With DFT-r2SCAN, we obtain for an O atom (bonded to 2 In and 2 Zn; 3.80 Å from the defect) at an O vacancy holding one H (charge +1; as H on metal; the missing O was bonded to 2 In and 1 Zn; nearest metals Zn at 1.9 Å, In at 1.9 Å, In at 2.1 Å, Zn at 3.4 Å and Zn at 3.5 Å) in indium zinc oxide (amorphous, 1 In per 1 Zn) (remark: such values missed their lab check; a learned potential made the glass) a quadrupole coupling C_Q of ¹⁷O of -2.37 MHz and a field-gradient asymmetry η of 0.52.
Calculations on an O atom (bonded to 4 In; 3.70 Å from the defect) at an O vacancy (charge +2; the missing O was bonded to 3 In and 1 Ga; nearest metals In at 2.0 Å, In at 2.2 Å, Ga at 2.8 Å, In at 2.8 Å and In at 3.5 Å) in amorphous InGaZnO4 (cooled at 270 K/ps) with HSE06 on r²SCAN geometries (remark: such values missed their lab check; a learned potential made the glass; the structure isn't a minimum in HSE06; includes a lasting rearrangement of the glass) yield a quadrupole coupling C_Q of ¹⁷O of -2.57 MHz.
Calculations on an O atom (bonded to 1 Ga and 2 Zn; to 1 Ga and 3 Zn without the defect; 3.19 Å from the defect) at an O vacancy (charge +2; the missing O was bonded to 1 Ga and 2 Zn; nearest metals Ga at 1.9 Å, Zn at 2.9 Å, Ga at 2.9 Å, Zn at 3.0 Å and Zn at 3.1 Å) in gallium zinc oxide (amorphous, 2 Ga per 1 Zn) with HSE06 on r²SCAN geometries (remark: such values missed their lab check; a learned potential made the glass) yield a quadrupole coupling C_Q of ¹⁷O of 4.79 MHz.
With HSE06 on r²SCAN geometries, we obtain for an O atom (bonded to 2 In and 1 Ga; to 2 In, 1 Ga and 1 Zn without the defect; 3.15 Å from the defect) at interstitial H (charge -1; as a hydroxyl; nearest metals In at 2.6 Å, In at 2.7 Å, Zn at 2.8 Å, Ga at 2.8 Å and Zn at 3.2 Å) in amorphous 2:1:1 indium-gallium-zinc oxide (remark: such values missed their lab check; a learned potential made the glass; it may ionize in a larger cell; metals trap two of the electrons, and in HSE06 such forms are almost never as stable as charge +1; the sign means little, as η is near 1) a quadrupole coupling C_Q of ¹⁷O of -4.40 MHz.
With DFT-r2SCAN, we obtain for an O atom (bonded to 1 In, 2 Ga and 1 Zn; 3.90 Å from the defect) at an O vacancy (charge +2; the missing O was bonded to 2 In, 1 Ga and 1 Zn; nearest metals Zn at 2.0 Å, Ga at 2.4 Å, In at 2.4 Å, In at 2.4 Å and Zn at 3.2 Å) in amorphous 2:1:2 indium-gallium-zinc oxide (remark: such values missed their lab check; a learned potential made the glass; includes a lasting rearrangement of the glass; the sign means little, as η is near 1) a quadrupole coupling C_Q of ¹⁷O of 2.87 MHz and a field-gradient asymmetry η of 0.99.
With DFT-r2SCAN, we obtain for an O atom (bonded to 2 In, 1 Ga and 1 Zn at 1.92 to 2.28 Å) in amorphous 4:1:1 indium-gallium-zinc oxide (defect-free, melt-quenched sample 2) (remark: such values missed their lab check; a learned potential made the glass) a quadrupole coupling C_Q of ¹⁷O of 2.77 MHz and a field-gradient asymmetry η of 0.84.
Calculations on an O atom (bonded to 2 In and 1 Ga; 2.84 Å from the defect) at an O vacancy holding one H (charge +1; as H on metal; the missing O was bonded to 2 In, 1 Ga and 1 Zn; nearest metals In at 2.1 Å, Zn at 2.2 Å, In at 2.2 Å, Ga at 2.4 Å and In at 3.6 Å) in amorphous 10:1:1 indium-gallium-zinc oxide with LAK on r²SCAN geometries (remark: such values missed their lab check; a learned potential made the glass) yield a quadrupole coupling C_Q of ¹⁷O of 4.96 MHz.
Calculations on an O atom (bonded to 1 Ga and 2 Zn; 3.51 Å from the defect) at interstitial H (charge -1; as a hydroxyl; nearest metals Ga at 2.4 Å, In at 2.6 Å, Zn at 2.9 Å, Ga at 3.1 Å and Ga at 3.3 Å) in amorphous 1:1:2 indium-gallium-zinc oxide with HSE06 on r²SCAN geometries (remark: such values missed their lab check; a learned potential made the glass; metals trap two of the electrons, and in HSE06 such forms are almost never as stable as charge +1; includes a lasting rearrangement of the glass) yield a quadrupole coupling C_Q of ¹⁷O of 4.32 MHz.
Calculations on an O atom (bonded to 3 Ga; 3.62 Å from the defect) at an O vacancy (charge +2; the missing O was bonded to 4 Ga; nearest metals Ga at 1.9 Å, Ga at 2.1 Å, Ga at 2.2 Å, Ga at 2.4 Å and Ga at 3.6 Å) in amorphous Ga-Zn oxide (Ga:Zn = 5:1) with DFT-r2SCAN (remark: such values missed their lab check; a learned potential made the glass) yield a quadrupole coupling C_Q of ¹⁷O of 5.76 MHz and a field-gradient asymmetry η of 0.59.
Calculations on an O atom (bonded to 1 In, 1 Ga and 2 Zn; 2.75 Å from the defect) at interstitial H (charge -1; as a hydroxyl; nearest metals Zn at 2.4 Å, Zn at 2.5 Å, Zn at 2.8 Å, In at 2.9 Å and Ga at 2.9 Å) in amorphous 1:3:2 indium-gallium-zinc oxide with HSE06 on r²SCAN geometries (remark: such values missed their lab check; a learned potential made the glass; metals trap two of the electrons, and in HSE06 such forms are almost never as stable as charge +1) yield a quadrupole coupling C_Q of ¹⁷O of -2.77 MHz.
With LAK on r²SCAN geometries, we obtain for an O atom (bonded to 3 In and 1 Zn at 2.06 to 2.34 Å) in amorphous 5:1:3 indium-gallium-zinc oxide (defect-free, melt-quenched sample 3) (remark: such values missed their lab check; a learned potential made the glass) a quadrupole coupling C_Q of ¹⁷O of 3.23 MHz.
With LAK on r²SCAN geometries, we obtain for an O atom (bonded to 2 In, 1 Ga and 1 Zn; to 1 In, 1 Ga and 2 Zn without the defect; 3.31 Å from the defect) at interstitial H (charge -1; as a hydroxyl; nearest metals Zn at 2.5 Å, In at 2.6 Å, In at 2.6 Å, Zn at 2.9 Å and Ga at 3.0 Å) in amorphous 2:2:1 indium-gallium-zinc oxide (remark: such values missed their lab check; a learned potential made the glass; metals trap two of the electrons, and in HSE06 such forms are almost never as stable as charge +1; includes a lasting rearrangement of the glass) a quadrupole coupling C_Q of ¹⁷O of -2.86 MHz.
With LAK on r²SCAN geometries, we obtain for an O atom (bonded to 1 In and 2 Ga; to 1 In and 3 Ga without the defect; 3.02 Å from the defect) at interstitial H (charge +1; as a hydroxyl; nearest metals Ga at 2.4 Å, Ga at 2.4 Å, Ga at 2.7 Å, Ga at 2.8 Å and Ga at 3.0 Å) in indium gallium oxide (amorphous, 1 In per 2 Ga) (remark: such values missed their lab check; a learned potential made the glass; includes a lasting rearrangement of the glass) a quadrupole coupling C_Q of ¹⁷O of -2.62 MHz.
With r²SCAN with semicore states, we obtain for an O atom (bonded to 1 In, 2 Ga and 1 Zn at 1.88 to 2.18 Å) in amorphous 4:2:3 indium-gallium-zinc oxide (defect-free, melt-quenched sample 3) (remark: such values missed their lab check; a learned potential made the glass) a quadrupole coupling C_Q of ¹⁷O of 2.93 MHz.